Calculated properties

PET-MAD-S 1.6 (machine-learned potential) predicts that the (010) facet of Cd$_2$Hg$_3$STe$_4$ (Cm) (6.8 Å film) has a surface formation energy of 0.25 J/m².

MACE-MPA-0 (machine-learned potential) predicts that the (001) surface of Mn2Fe (C2/c) (9.8 Å film) has a surface formation energy of 2.73 J/m².

PET-OMAD-S (machine-learned potential) predicts that the (0001) facet of Ti$_3$W$_4$ (R$\bar{3}$m) (12.7 Å film) has a surface formation energy of 3.29 J/m².

CHGNet 0.3.0 (machine-learned potential) gives the (100) facet of CsAg$_3$Se$_2$ (C2/m) (15.2 Å film) a surface formation energy of 0.14 J/m².

HSEsol gives the (010) facet of Pd$_5$Au$_4$Ag$_2$ (P$\bar{1}$) (9.6 Å film) (remark: doubtful: it includes the strain energy of another functional's geometry) a surface formation energy of 1.52 J/m².

DFT (r2SCAN) predicts that the (010) facet of ScBi$_3$O$_6$ (P2$_1$/c) (9.2 Å film) has a surface formation energy of 0.53 J/m².

DFT (r2SCAN) gives the (0001) facet of Sc$_2$Pd$_2$Sn (R$\bar{3}$m) (4.9 Å film) a surface formation energy of 1.32 J/m².

r2SCAN+D4 gives the (100) surface of AgCu9 (C2/m) (16.2 Å film) (remark: doubtful: it includes the strain energy of another functional's geometry) a surface formation energy of 2.08 J/m².

DFT-PBEsol gives the (100) surface of Pd2Au3Sn2 (C2/m) (13.8 Å film) a surface formation energy of 1.08 J/m².

hybrid DFT (HSE06) predicts that the (100) facet of Hf$_2$Ge (I4/mcm) (9.8 Å film) (remark: doubtful: it includes the strain energy of another functional's geometry) has a surface formation energy of 2.62 J/m².

PET-MAD-S 1.6 (machine-learned potential) gives the (11-20) surface of SrMg2Zn2In2 (R-3m) (4.6 Å film) a surface formation energy of 0.68 J/m².

hybrid DFT (HSE06) gives the (10$\bar{1}$1) facet of KCaBr$_3$ (R$\bar{3}$) (12.5 Å film) a surface formation energy of 0.21 J/m².

DFT-PBEsol predicts that the (11$\bar{2}$0) facet of Ba$_2$PdGe (R3m) (9.0 Å film) has a surface formation energy of 0.61 J/m².

GAM predicts that the (110) facet of Pb$_4$SnTe$_5$ (I4/mmm) (9.6 Å film) (remark: doubtful: it includes the strain energy of another functional's geometry) has a surface formation energy of 0.15 J/m².

mBEEF gives the (110) facet of KSrRhH$_6$ (F$\bar{4}$3m) (10.8 Å film) (remark: doubtful: it includes the strain energy of another functional's geometry) a surface formation energy of 0.41 J/m².

MACE-MPA-0 (machine-learned potential) predicts that the (001) facet of perovskite-type CdGeO$_3$ (10.5 Å film) has a surface formation energy of 0.73 J/m².

DFT-PBEsol gives the (010) facet of NbWAl$_6$ (C2/m) (3.9 Å film) a surface formation energy of 2.10 J/m².

hybrid DFT (HSE06) predicts that the (100) facet of HfGeS (P4/nmm) (5.4 Å film) (remark: doubtful: it includes the strain energy of another functional's geometry) has a surface formation energy of 1.55 J/m².

r2SCAN+rVV10 predicts that the (100) facet of Cd$_5$S$_2$Se$_3$ (C2) (9.5 Å film) has a surface formation energy of 0.85 J/m².

hybrid DFT (HSE06) gives the (100) facet of TaFePt$_2$ (I4/mmm) (3.8 Å film) (remark: doubtful: it includes the strain energy of another functional's geometry) a surface formation energy of 2.55 J/m².

HSE03 predicts that the (100) facet of B19 MoRh (13.1 Å film) (remark: doubtful: it includes the strain energy of another functional's geometry) has a surface formation energy of 2.47 J/m².

r2SCAN+D3(BJ) gives the Cs2RuCl6 (110) surface (Fm-3m) (t_film = 10.7 Å) (remark: doubtful: it includes the strain energy of another functional's geometry) a surface formation energy of 0.16 J/m².

r2SCAN+SOC gives the (0001) facet of MgPd$_4$Sn$_2$ (R$\bar{3}$m) (14.5 Å film) a surface formation energy of 0.72 J/m².

DFT (r2SCAN) gives the (11$\bar{2}$0) facet of CoPdNi$_2$ (P$\bar{6}$m2) (3.8 Å film) (remark: doubtful: it includes the strain energy of another functional's geometry) a surface formation energy of 2.07 J/m².